Simulation summary

According to r2SCAN meta-GGA, NiRhSn$_{4}$ (P4/mmm) has a real dielectric function ε$_{1}$(633 nm) of 2.7 and an ε$_{2}$ at 633 nm of 24.

At the r2SCAN meta-GGA level, Sc$_{2}$Ni$_{3}$Rh$_{3}$ (Pmmm) shows a real dielectric function ε$_{1}$(633 nm) of 3.5 and an ε$_{2}$ at 633 nm of 22.